[r2SCAN] Al1 Pd1 Pt2 Ti3 Zn2 [#38]: N(EF) with SOC = 0.35 per eV per atom